First-principles data

crystal & space group & system & theory & theoretical band gap [eV] \\
\hline
W$_{4}$Ta$_{3}$Mo$_{9}$ & Pm$\bar{3}$m & under biaxial strain of +2.4% in the (110) plane, other dimensions fixed & r²SCAN & 0.00 \\